Computed values

PBEsol gives WFe3 (P4/mmm) a magnetic moment per atom of 1.5 μ_B/atom.